Computed values

## cubic nickel monoaluminide (110) on top of hexagonal tungsten disulfide (0001)
r2SCAN+rVV10 with HSE06 band edges results
remark: this method failed a lab check: a barrier's change between two metals on one substrate
E_c − E_F at the interface: 0.69 eV
E_F − E_v at the interface: 0.81 eV

## tetragonal CoPt(001) on top of orthorhombic molybdenum trioxide (100)
r2SCAN+rVV10 with HSE06 band edges results
remark: this method failed a lab check: a barrier's change between two metals on one substrate
E_c − E_F at the interface: 0.24 eV
E_F − E_v at the interface: 2.96 eV

## palladium monotelluride–gallium phosphide (001) interface
r2SCAN with HSE06 band edges results
remark: this method failed its lab check
E_c − E_F at the interface: 1.21 eV
E_F − E_v at the interface: 1.02 eV

## oP10-CrB4(101) on top of cubic germanium(100)
r2SCAN+rVV10 with HSE06 band edges results
remark: this method failed a lab check: a barrier's change between two metals on one substrate
E_c − E_F at the interface: 0.87 eV
E_F − E_v at the interface: -0.20 eV

## silver–α-Ga2O3(0001) interface
r2SCAN with HSE06 band edges results
remark: this method failed its lab check
E_c − E_F at the interface: 1.81 eV
E_F − E_v at the interface: 2.81 eV

## CrB-type nickel monoboride (010) on top of rhombohedral KPrO2(10-14)
r2SCAN+rVV10 with HSE06 band edges results
remark: this method failed a lab check: a barrier's change between two metals on one substrate; 4f levels left out
E_c − E_F at the interface: 3.06 eV
E_F − E_v at the interface: 1.97 eV

## orthorhombic AuSn4(001) on top of fluorite calcium fluoride (111)
r2SCAN+rVV10 with HSE06 band edges results
remark: this method failed a lab check: a barrier's change between two metals on one substrate
E_c − E_F at the interface: 3.62 eV
E_F − E_v at the interface: 5.88 eV

## Pd on 6H-SiC(000-1)
r2SCAN with HSE06 band edges results
remark: this method failed its lab check
E_c − E_F at the interface: 1.00 eV
E_F − E_v at the interface: 1.91 eV
measured: Pd on SiC (6H): Schottky barrier for electrons = 1.3 eV ((0001) face, n-type, laterally homogeneous, image-force lowering not corrected, BEEM)

## pyrite-type palladium diarsenide (111) on top of cubic lithium selenide (111)
r2SCAN+rVV10 with HSE06 band edges results
remark: this method failed a lab check: a barrier's change between two metals on one substrate
E_c − E_F at the interface: 1.67 eV
E_F − E_v at the interface: 2.00 eV

## amorphous TiZrO4 on 4H-SiC
r2SCAN with hybrid band edges results
remark: a learned potential made the glass; this method failed a lab check: barrier for electrons
conduction band offset (TiZrO4 relative to 4H-SiC): -0.161 eV

## tungsten(110)/zinc fluoride (110) (rutile type)
r2SCAN+rVV10 with HSE06 band edges results
E_c − E_F at the interface: 1.70 eV

## Cu on CdZnTe2(110)
r2SCAN with HSE06 band edges results
remark: this method failed a lab check: a barrier's change between two contacts on one III–V crystal; this method failed a lab check: a barrier's change between two nitrides or other such compounds on Si or Ge
E_c − E_F at the interface: 0.50 eV
E_F − E_v at the interface: 0.98 eV

## sodium–gallium phosphide (001) interface
r2SCAN with HSE06 band edges results
remark: this method failed a lab check: a barrier's change between two contacts on one III–V crystal; this method failed a lab check: a barrier's change between two nitrides or other such compounds on Si or Ge
E_c − E_F at the interface: 1.02 eV
E_F − E_v at the interface: 1.21 eV
measured: Na on GaP: Schottky barrier for holes = 1.1 eV ((110) face, laterally homogeneous, image-force corrected, I/V)

## HfN on GaP(001)
r2SCAN with HSE06 band edges results
remark: this method failed a lab check: a barrier's change between two contacts on one III–V crystal; this method failed a lab check: a barrier's change between two nitrides or other such compounds on Si or Ge
E_c − E_F at the interface: 1.10 eV
E_F − E_v at the interface: 1.13 eV

## TiIr–diamond(110) interface
r2SCAN with HSE06 band edges results
remark: this method failed its lab check
E_c − E_F at the interface: 4.51 eV
E_F − E_v at the interface: 0.78 eV

## NiSi(212)/Si(001) interface
HSE results
remark: an idealized interface; the same calculation in r2SCAN failed its lab check
Schottky barrier height for electrons, φ_Bn: 0.75 eV
φ_B,p: 0.40 eV

## tetragonal titanium aluminide (101) on top of cubic lanthanum hafnate (110)
r2SCAN+rVV10 with HSE06 band edges results
remark: this method failed a lab check: a barrier's change between two metals on one substrate
E_c − E_F at the interface: 1.90 eV
E_F − E_v at the interface: 4.00 eV

## monolayer platinum disulfide/ruthenium(11-20) interface
r2SCAN+rVV10 with HSE06 band edges results
remark: the sheet didn't stay whole; this method failed a lab check: a barrier's change between two contacts, against spectra
E_c − E_F at the interface: 1.925 eV
E_F − E_v at the interface: 0.725 eV

## fluorine interstitial at the NiSi2(110)/Si(110) interface, sheet concentration of 1.59×10¹⁴ atoms/cm²
r²SCAN results
remark: another sort of site lies lower; a lone dopant may differ; an idealized interface; this method failed its lab check
Schottky barrier height for electrons, φ_Bn: 0.17 eV
φ_B,p: 0.61 eV

## α-FeSi2 on Si(001), with segregated Bi
r2SCAN with HSE06 band edges results
remark: this method failed its lab check
E_c − E_F at the interface: 0.63 eV
E_F − E_v at the interface: 0.49 eV

## iridium–SiGe(110) interface
r2SCAN with HSE06 band edges results
E_c − E_F at the interface: 0.76 eV
E_F − E_v at the interface: 0.27 eV

## α2-Ti3Al(10-10) on top of orthorhombic copper antimony disulfide (001)
r2SCAN+rVV10 with HSE06 band edges results
remark: this method failed a lab check: a barrier's change between two metals on one substrate
E_c − E_F at the interface: 0.83 eV
E_F − E_v at the interface: 0.81 eV

## P6/mmm ScB2(10-11) on Pnma GeSe(100)
r2SCAN+rVV10 with HSE06 band edges results
remark: this method failed a lab check: a barrier's change between two metals on one substrate
E_c − E_F at the interface: 0.40 eV
E_F − E_v at the interface: 0.94 eV

## cobalt(0001)/potassium chloride (110) (rock salt type)
r2SCAN+rVV10 with HSE06 band edges results
E_c − E_F at the interface: 2.48 eV

## barium(110)/lanthanum scandate (100) (orthorhombic perovskite type)
r2SCAN+rVV10 with HSE06 band edges results
E_c − E_F at the interface: 1.27 eV

## V3Pd–gallium nitride (10-10) interface
r2SCAN with HSE06 band edges results
remark: this method failed its lab check
E_c − E_F at the interface: 0.77 eV
E_F − E_v at the interface: 2.38 eV

## TiPdGe–SiGe(001) interface
r2SCAN with HSE06 band edges results
remark: this method failed its lab check
E_c − E_F at the interface: 0.69 eV
E_F − E_v at the interface: 0.35 eV

## monolayer SnS on Au(111)
r2SCAN+rVV10 with HSE06 band edges results
remark: this method failed a lab check: a barrier's change between two contacts, against spectra
E_c − E_F at the interface: 1.172 eV
E_F − E_v at the interface: 0.966 eV

## cubic hafnium dodecaboride (100) on top of tetragonal tungsten trioxide (001)
r2SCAN+rVV10 with HSE06 band edges results
remark: this method failed a lab check: a barrier's change between two metals on one substrate
E_c − E_F at the interface: -0.65 eV
E_F − E_v at the interface: 2.32 eV

## ErZn12–6H-SiC(000-1) interface
r2SCAN with HSE06 band edges results
remark: this method failed its lab check; 4f levels left out
E_c − E_F at the interface: 2.51 eV
E_F − E_v at the interface: 0.40 eV

## ScCo–aluminum phosphide (001) interface
r2SCAN with HSE06 band edges results
remark: this method failed its lab check
E_c − E_F at the interface: 0.39 eV
E_F − E_v at the interface: 1.87 eV

## Lu5Si3–AlGaAs2(001) interface
r2SCAN with HSE06 band edges results
remark: this method failed its lab check
E_c − E_F at the interface: 0.60 eV
E_F − E_v at the interface: 1.14 eV